DFT results

At the DFT (PBEsol) level, Mo3Nb5 in Cmmm shows a Debye temperature from elastic constants of 355.1 K.
At the SevenNet-l3i5 (machine-learned potential) level, NaCs5H4F2 in Cmmm shows a Debye temperature from elastic constants of 160.5 K.
According to DFT (PBEsol), Cu2LiSbS4 in I-42m has a Debye temperature from elastic constants of 287.5 K.
According to DFT (PBEsol), SrLaCdIn in F-43m has a Debye temperature from elastic constants of 203.2 K.
According to DFT (PBEsol), Ti2Nb2N3 in C2/m has a Debye temperature from elastic constants of 653.5 K.
According to PET-OMAD-S (machine-learned potential), Al2GaIn3As6 in Pmm2 has a Debye temperature from elastic constants of 270.8 K.
At the DFT (PBEsol) level, epsilon-FeSi in P213 shows a Debye temperature from elastic constants of 717.6 K. When it is measured, the Debye temperature is 680 K (B20, from elastic constants).
According to EAM (force field), Cu7FeCo2 in Pm has a Debye temperature from elastic constants of 350.3 K.
At the HISS level, Zn5Zr in Cmmm shows a Debye temperature from elastic constants of 367.1 K.
At the DFT (PBEsol) level, NaLaBi2O6 in R3 shows a Debye temperature from elastic constants of 314.2 K.
According to DFT (PBEsol), SnHgCs2S4 in C2 has a Debye temperature from elastic constants of 142.6 K.
At the DFT (PBEsol) level, Ba2N2F in C2/c shows a Debye temperature from elastic constants of 239.2 K.
At the SevenNet-l3i5 (machine-learned potential) level, Hf5NbPd2 in I4/mmm shows a Debye temperature from elastic constants of 173.1 K.
According to HSE06 hybrid DFT, Pt3Nb in P4/mmm has a Debye temperature from elastic constants of 305.1 K.
At the HSE06 hybrid DFT level, chalcopyrite ZnGeN2 shows a Debye temperature from elastic constants of 613.0 K.
At the DFT (PBEsol) level, Pd3Cs2Se4 in Fmmm shows a Debye temperature from elastic constants of 134.9 K.
At the DFT (PBEsol) level, ZnIn2O2Se2 in C2 shows a Debye temperature from elastic constants of 207.2 K.
At the DFT (PBEsol) level, Pt2RhSi in C2/m shows a Debye temperature from elastic constants of 309.0 K.
At the DFT (PBEsol) level, Y2SiS in R-3m shows a Debye temperature from elastic constants of 360.4 K.
At the DFT (PBEsol) level, Al4ScAs5 in I-4 shows a Debye temperature from elastic constants of 297.9 K.
At the DFT (PBEsol) level, CoCs2S2F in P-3m1 shows a Debye temperature from elastic constants of 291.3 K.
At the DFT (PBEsol) level, Ga3AlPBi3 in Pmm2 shows a Debye temperature from elastic constants of 209.1 K.
At the DFT (PBEsol) level, LaBiO2Te in I4mm shows a Debye temperature from elastic constants of 246.0 K.
According to DFT (PBEsol), HgSn2Pb3Te6 in C2/m has a Debye temperature from elastic constants of 161.5 K.